DFT results

According to HSE06 on r2SCAN geometries, a Zn atom (bonded to 4 O at 1.98 to 2.15 Å) in amorphous oxide of In and Zn in the atomic ratio 1:3 (defect-free, melt-quenched sample 1) (remark: such values missed their lab check; a learned potential made the glass) has a ⁶⁷Zn quadrupolar coupling constant C_Q of 17.2 MHz.

At the DFT-r2SCAN level, a Zn atom (bonded to 4 O; 4.00 Å from the defect) at an O vacancy holding one H (charge +1; as H on metal; the missing O was bonded to 1 In, 1 Ga and 1 Zn; nearest metals Ga at 1.7 Å, Zn at 2.0 Å, In at 2.3 Å, Ga at 2.8 Å and Ga at 3.3 Å) in amorphous InGaZnO4 of low density (5.53 g/cm³) (remark: such values missed their lab check; a learned potential made the glass; includes a lasting rearrangement of the glass) shows a ⁶⁷Zn quadrupolar coupling constant C_Q of 40.1 MHz and an asymmetry η_Q of the quadrupole coupling tensor of 0.22.

According to LAK on r2SCAN geometries, a Zn atom (bonded to 4 O and 1 H; to 4 O without the defect; 1.77 Å from the defect) at interstitial H (charge -1; as H on metal; nearest metals Ga at 1.7 Å, Zn at 1.8 Å, Ga at 2.2 Å, Ga at 2.6 Å and In at 3.5 Å) in amorphous 1:3:6 indium-gallium-zinc oxide (remark: such values missed their lab check; a learned potential made the glass; usually not the lowest form at this charge) has a ⁶⁷Zn quadrupolar coupling constant C_Q of 23.5 MHz.

According to LAK on r2SCAN geometries, a Zn atom (bonded to 4 O; 3.73 Å from the defect) at an O vacancy holding two H (charge +2; as one H on metal and a hydroxyl; the missing O was bonded to 3 In and 1 Zn; nearest metals Zn at 1.9 Å, In at 2.0 Å, In at 2.3 Å, In at 2.9 Å and Zn at 3.7 Å) in amorphous 1:1:2 indium-gallium-zinc oxide (remark: such values missed their lab check; a learned potential made the glass) has a ⁶⁷Zn quadrupolar coupling constant C_Q of -36.7 MHz.

At the DFT-r2SCAN level, a Zn atom (bonded to 4 O; 2.74 Å from the defect) at interstitial H (charge +1; as a hydroxyl; nearest metals Zn at 2.3 Å, Zn at 2.3 Å, Zn at 2.7 Å, Zn at 2.7 Å and Ga at 2.8 Å) in amorphous 2:1:3 indium-gallium-zinc oxide (remark: such values missed their lab check; a learned potential made the glass) shows a ⁶⁷Zn quadrupolar coupling constant C_Q of -16.7 MHz and an asymmetry η_Q of the quadrupole coupling tensor of 0.23.

At the DFT-r2SCAN level, a Zn atom (bonded to 4 O; 3.69 Å from the defect) at interstitial H (charge +1; as a hydroxyl; nearest metals In at 2.5 Å, In at 2.6 Å, In at 2.7 Å, In at 2.7 Å and In at 3.0 Å) in amorphous 5:1:3 indium-gallium-zinc oxide (remark: such values missed their lab check; a learned potential made the glass) shows a ⁶⁷Zn quadrupolar coupling constant C_Q of -15.7 MHz and an asymmetry η_Q of the quadrupole coupling tensor of 0.30.

At the HSE06 on r2SCAN geometries level, a Zn atom (bonded to 3 O and 1 H; to 5 O without the defect; 1.76 Å from the defect) at an O vacancy holding one H (charge +1; as H on metal; the missing O was bonded to 1 In and 3 Zn; nearest metals Zn at 1.9 Å, Zn at 2.0 Å, Zn at 2.1 Å, Zn at 2.7 Å and In at 3.0 Å) in amorphous oxide of In and Zn in the atomic ratio 1:1 (remark: such values missed their lab check; a learned potential made the glass; includes a lasting rearrangement of the glass) shows a ⁶⁷Zn quadrupolar coupling constant C_Q of 16.7 MHz.

According to LAK on r2SCAN geometries, a Zn atom (bonded to 4 O; 3.29 Å from the defect) at an O vacancy (charge 0; the missing O was bonded to 2 Ga and 1 Zn; nearest metals Ga at 1.4 Å, Zn at 1.8 Å, Ga at 2.1 Å, Ga at 3.3 Å and Zn at 3.3 Å) in amorphous oxide of Ga and Zn in the atomic ratio 1:1 (remark: such values missed their lab check; a learned potential made the glass) has a ⁶⁷Zn quadrupolar coupling constant C_Q of 31.7 MHz.

According to LAK on r2SCAN geometries, a Zn atom (bonded to 4 O; to 5 O without the defect; 3.98 Å from the defect) at an O vacancy holding two H (charge 0; as two H on metals; the missing O was bonded to 2 In and 2 Zn; nearest metals In at 2.2 Å, In at 2.2 Å, Zn at 2.6 Å, Zn at 3.1 Å and In at 3.7 Å) in amorphous 2:1:2 indium-gallium-zinc oxide (remark: such values missed their lab check; a learned potential made the glass) has a ⁶⁷Zn quadrupolar coupling constant C_Q of 29.3 MHz.

At the HSE06 on r2SCAN geometries level, a Zn atom (bonded to 4 O; 2.81 Å from the defect) at interstitial H (charge -1; as a hydroxyl; nearest metals Ga at 2.5 Å, In at 2.8 Å, Zn at 2.8 Å, Zn at 3.2 Å and Ga at 3.3 Å) in amorphous 3:1:2 indium-gallium-zinc oxide (remark: such values missed their lab check; a learned potential made the glass; it may ionize in a larger cell; metals trap two of the electrons, and in HSE06 such forms are almost never as stable as charge +1; the sign means little, as η is near 1) shows a ⁶⁷Zn quadrupolar coupling constant C_Q of -24.3 MHz.

According to DFT-r2SCAN, a Zn atom (neighbours O at 2.03, 2.04, 2.08 and 2.20 Å; H at 1.74 Å; nearest metal Zn at 2.87 Å; 1.74 Å from the defect) at an O vacancy holding one H (charge +1; as H on metal; the missing O was bonded to 2 In and 2 Zn; nearest metals In at 2.1 Å, Zn at 2.2 Å, Zn at 2.6 Å, In at 2.6 Å and Zn at 3.3 Å) in amorphous oxide of In and Zn in the atomic ratio 2:1 (remark: such values missed their lab check; a learned potential made the glass) has a ⁶⁷Zn quadrupolar coupling constant C_Q of -15.6 MHz and an asymmetry η_Q of the quadrupole coupling tensor of 0.53.

At the HSE06 on r2SCAN geometries level, a Zn atom (neighbours O at 1.94, 1.95, 1.96 and 2.09 Å; nearest metal Zn at 2.91 Å; 2.46 Å from the defect) at interstitial H (charge +1; as a hydroxyl; nearest metals Zn at 2.4 Å, Zn at 2.5 Å, Zn at 2.5 Å, Zn at 2.6 Å and Zn at 2.7 Å) in amorphous In-Zn oxide (In:Zn = 1:5) (remark: such values missed their lab check; a learned potential made the glass; includes a lasting rearrangement of the glass) shows a ⁶⁷Zn quadrupolar coupling constant C_Q of 17.8 MHz and an asymmetry η_Q of the quadrupole coupling tensor of 0.14.

At the HSE06 on r2SCAN geometries level, a Zn atom (bonded to 4 O; 3.91 Å from the defect) at an O vacancy holding one H (charge -1; as H on metal; the missing O was bonded to 4 Zn; nearest metals Zn at 1.1 Å, Zn at 1.6 Å, Zn at 2.2 Å, Zn at 3.2 Å and Zn at 3.3 Å) in amorphous 1:1:4 indium-gallium-zinc oxide (remark: such values missed their lab check; a learned potential made the glass; metals trap two of the electrons, and in HSE06 such forms are almost never as stable as charge +1; includes a lasting rearrangement of the glass; the sign means little, as η is near 1) shows a ⁶⁷Zn quadrupolar coupling constant C_Q of -30.9 MHz.

At the LAK on r2SCAN geometries level, a Zn atom (bonded to 4 O at 1.90 to 2.01 Å) in amorphous In-Ga-Zn oxide (In:Ga:Zn = 5:1:6) (defect-free, quenched sample 2) (remark: such values missed their lab check; a learned potential made the glass) shows a ⁶⁷Zn quadrupolar coupling constant C_Q of 14.8 MHz.

At the LAK on r2SCAN geometries level, a Zn atom (bonded to 5 O at 2.05 to 2.22 Å) in amorphous In-Ga-Zn oxide (In:Ga:Zn = 4:2:3) (defect-free, quenched sample 2) (remark: such values missed their lab check; a learned potential made the glass; the sign means little, as η is near 1) shows a ⁶⁷Zn quadrupolar coupling constant C_Q of -9.8 MHz.

According to HSE06 on r2SCAN geometries, a Zn atom (bonded to 5 O at 1.97 to 2.45 Å) in amorphous oxide of Ga and Zn in the atomic ratio 1:2 (defect-free, melt-quenched sample 2) (remark: such values missed their lab check; a learned potential made the glass) has a ⁶⁷Zn quadrupolar coupling constant C_Q of 28.5 MHz.

According to LAK on r2SCAN geometries, a Zn atom (bonded to 3 O and 1 H; to 4 O without the defect; 1.83 Å from the defect) at an O vacancy holding one H (charge +1; as H on metal; the missing O was bonded to 4 Zn; nearest metals Zn at 1.8 Å, Zn at 1.9 Å, Zn at 1.9 Å, Zn at 2.7 Å and Ga at 3.8 Å) in amorphous oxide of Ga and Zn in the atomic ratio 1:5 (remark: such values missed their lab check; a learned potential made the glass) has a ⁶⁷Zn quadrupolar coupling constant C_Q of -21.4 MHz.

At the HSE06 on r2SCAN geometries level, a Zn atom (bonded to 4 O; 3.41 Å from the defect) at interstitial H (charge -1; as H on metal; nearest metals Zn at 1.5 Å, Ga at 2.1 Å, In at 3.3 Å, Zn at 3.4 Å and Ga at 3.5 Å) in amorphous In-Ga-Zn oxide (In:Ga:Zn = 1:2:1) (remark: such values missed their lab check; a learned potential made the glass; usually not the lowest form at this charge; includes a lasting rearrangement of the glass) shows a ⁶⁷Zn quadrupolar coupling constant C_Q of 28.5 MHz.

According to DFT-r2SCAN, a Zn atom (bonded to 4 O; 3.50 Å from the defect) at an O vacancy (charge +2; the missing O was bonded to 2 In, 1 Ga and 1 Zn; nearest metals Zn at 2.2 Å, Ga at 2.4 Å, In at 2.4 Å, In at 2.6 Å and Zn at 3.5 Å) in amorphous In-Ga-Zn oxide (In:Ga:Zn = 2:1:1) (remark: such values missed their lab check; a learned potential made the glass) has a ⁶⁷Zn quadrupolar coupling constant C_Q of 19.9 MHz and an asymmetry η_Q of the quadrupole coupling tensor of 0.37.

According to DFT-r2SCAN, a Zn atom (neighbours O at 1.88, 1.96 and 1.97 Å; H at 1.68 Å; nearest metal Zn at 2.88 Å; 1.68 Å from the defect) at an O vacancy holding two H (charge 0; as two H on metals; the missing O was bonded to 3 In; nearest metals In at 2.0 Å, In at 2.2 Å, In at 2.5 Å, Zn at 2.6 Å and In at 3.6 Å) in amorphous 3:1:1 indium-gallium-zinc oxide (remark: such values missed their lab check; a learned potential made the glass) has a ⁶⁷Zn quadrupolar coupling constant C_Q of 15.8 MHz and an asymmetry η_Q of the quadrupole coupling tensor of 0.59.

According to r2SCAN with semicore states, a Zn atom (bonded to 4 O at 1.91 to 1.98 Å) in amorphous oxide of In and Zn in the atomic ratio 1:2 (defect-free, melt-quenched sample 1) (remark: such values missed their lab check; a learned potential made the glass) has a ⁶⁷Zn quadrupolar coupling constant C_Q of 13.9 MHz.